Calculations on a vertical stack of monolayer SnS<sub>2</sub> (top) and polar monolayer CuGaP<sub>2</sub>Se<sub>6</sub> (bottom) (√3×√3 on 1×1 cells, rotated by 30°, the polar layer strained to fit, the polar layer's dipole away from SnS2, which lies on its side without the Cu) with HSE06-D3(BJ) on r2SCAN+rVV10 geometries (remark: not checked against measurements) yield an out-of-plane electrostatic potential difference Δφ, vacuum above minus below of -0.410 V.